Simulation summary

| compound | symmetry | system | method | remark | result |
|---|---|---|---|---|---|
| hydroxyl-terminated bixbyite Y2O3(111) with 3.1 bridging OH groups per square nanometer | - | band of the rock of CH3 bonded to Si (the highest in wavenumber of 3 such; 3 modes per cell) at the reacting site after the step O-H* + SiMe3(NMe2) → O-SiMe3* + HNMe2, cell area 1.9 nm² | r2SCAN+rVV10 | not checked against measurements; the product may have lower forms | infrared intensity (per cell, field normal to the surface) 13 km/mol |
| gaseous AlMe(NCO) | - | name: (isocyanato)(methyl)aluminium | binary-encounter-Bethe (BEB) theory on G0W0 levels//ωB97X-D3(BJ) | not checked against measurements | total electron-impact ionization cross section at 10 eV 0.291 Å²; total electron-impact ionization cross section at 12 eV 0.698 Å²; total electron-impact ionization cross section at 15 eV 1.84 Å²; total electron-impact ionization cross section at 20 eV 4.27 Å²; total electron-impact ionization cross section at 30 eV 7.70 Å²; total electron-impact ionization cross section at 50 eV 10.5 Å² |
| InGaZnO4 quenched into the amorphous state at 3 K ps⁻¹ | - | In atom (bonded to 6 O; 3.06 Å from the defect) at interstitial H (charge +1; as a hydroxyl; nearest metals Ga at 2.4 Å, Zn at 2.5 Å, In at 2.6 Å, In at 3.1 Å and Zn at 3.1 Å) | r²SCAN | such values missed their lab check, which had only other elements; a learned potential made the glass | quadrupole coupling C_Q of ¹¹⁵In -175 MHz; field-gradient asymmetry η 0.10 |
| VN | P-6m2 | dissolved Fe, rich limits set by the pure elements or spontaneous vacancies, ignoring other compounds | optB86b-vdW on r2SCAN geometries | not checked against measurements | equilibrium activation energy of diffusion as an interstitial, from its most stable site (V-rich) 6.68 eV; equilibrium activation energy of diffusion as an interstitial, from its most stable site (N-rich) 9.41 eV |
| amorphous form of In2O3 | - | O atom (bonded to 4 In; 3.11 Å from the defect) at an O vacancy with one H 2.8 Å away (charge -1; as H on metal; the missing O was bonded to 4 In; the metals nearest to the vacant site are In at 1.8 Å, In at 2.1 Å, In at 2.1 Å, In at 2.6 Å and In at 3.7 Å) | r²SCAN | not checked against measurements; a learned potential made the glass; it may ionize in a larger cell; metals trap two of the electrons, and in HSE06 such forms are almost never as stable as charge +1; without the cell's charged background, about 0.2 eV higher per unit of positive charge; with the core hole its sign may differ | initial-state O 1s binding-energy shift (relative to its element's mean in the defect-free film) -0.27 eV; initial-state O 1s binding-energy shift (relative to the same atom without the defect) 0.00 eV |
| Ru | P6_3/mmc | substitutional-interstitial Si-H pair (Si on the Ru site), 96-atom host supercell | r²SCAN | not checked against measurements | binding energy (of the most stable configuration found, positive if they attract) 0.042 eV |
| low-cristobalite SiO2(101) (single-silanol coverage: 4.9 nm⁻²) | - | band of the bend of OH bonded to Hf (2 modes per cell) at the reacting site before the step Hf-O-H* + Hf(NMe2)4 → Hf-O-Hf(NMe2)3* + HNMe2 (earlier: HfCl4 binds at O-H and loses Cl as HCl, then H2O replaces the grafted group's Cl with OH, releasing HCl (three times)), cell area 1.6 nm² | r2SCAN+rVV10 | such values missed their lab check in r2SCAN+rVV10; less sure, as it couples to atoms that were held | harmonic wavenumber (intensity-weighted mean) 645 cm-1; harmonic wavenumber with D in place of H 480 cm-1 |
| rutile GeO2 | P4_2/mnm | Rh incorporated on the Ge sublattice, charge -1, atom: Ge with 6 O at 1.84 to 1.92 Å, 2.9 Å from the defect | r²SCAN | - | Bader charge of Ge (ground state) 2.59 e; change in the Bader charge of Ge (from the perfect crystal) 0.01 e |
| MgZnO2 | Pmc2_1 | C interstitial, chemically ordered alloy | r²SCAN | - | distance from the C atom to its nearest neighbour, O (charge +4) 1.28 Å; distance from the C atom to its nearest neighbour, O (charge +2) 1.29 Å; distance from the C atom to its nearest neighbour, O (charge +1) 1.23 Å; distance from the C atom to its nearest neighbour, O (charge 0) 1.31 Å |
| the aqueous oxidation of the Si-H bond of Si(NH2)3-H (a cluster model of hydrogen-rich nitride or polysilazane) by HO2⁻ | - | 3 further explicit waters, etchant at 1 mol/L, multistep oxidation | r2SCAN-D4/SMD//B3LYP-D4 | this method missed its lab check | Gibbs energy barrier at 25 °C (largest rise from the reactants or any minimum reached first) 40.7 kJ/mol; log10 of the Eyring rate per bond in s⁻¹ (25 °C, 1 mol/L of etchant) 5.7 |
| HCN* → CN* + H* step on a η2-CuAl(001) slab with Al/Cu termination, Miller indices referred to axes b < c < a | - | - | optB88-vdW//rev-vdW-DF2 | not checked against measurements | reaction energy (each species adsorbed separately) -0.19 eV |
| Si | - | Ni-Ga pair (Ni_i–Ga_Si), overall spin moment 1 μB when the defect charge is 0, 0 μB when it is -1 | HSE | such barriers missed their lab check, and real ones can be far lower | classical capture barrier from the configuration-coordinate curves (electron capture at charge 0) 0.36 eV; Marcus capture barrier (electron capture at charge 0) 0.26 eV; Marcus capture barrier (hole capture at charge -1) 0.74 eV |
| gas-phase dissociative ionization e⁻ + YCl2(NMe2) → YCl2 + NMe2⁺ (rearranged) + 2 e⁻ | - | - | PBE0-D3(BJ)//ωB97X-D3(BJ) | not checked against measurements | thermochemical threshold energy at 0 K 9.56 eV |
| SiH3Cl(ads) → SiH2Cl(ads) + H(ads) on WSi2(112) (tetragonal, Si termination, W precoverage 18.5 nm⁻²) | - | surface cell area 1.24 nm² | optB88-vdW//rev-vdW-DF2 | the same calculation in rev-vdW-DF2 missed its lab check on clean surfaces' barriers; the surface itself rearranges; the layer rearranges into a higher form than its reference, and a lower one may exist; the layer is metastable; only an estimate, as no saddle converged; a reactant or product has no intact minimum; the clean surface's value is doubtful; it binds differently on the clean surface | energy of the transition state less that on the clean surface, both relative to the gas -2.59 eV |
| O vacancy in the interfacial region between HfO2 and the In-terminated InP(001) substrate | - | 0.3 Å into the amorphous HfO2 from interface 1, the upper cation-terminated (001) face of InP against HfO2, at a site bonded to 1 Hf + 2 In | HISS | one site in one model; a metastable level in HSE06; includes a wider rearrangement of the stack; the same calculation in HSE06 missed its lab check | transition level above valence band of InP (+1/0) 0.94 eV |
| α-Al2O3 | R-3c | La on Al's site next to Mg on Al's site, in its lowest form at each charge | DD-r2SCAN | not checked against measurements | relaxation volume (charge 0) 21.3 Å³ |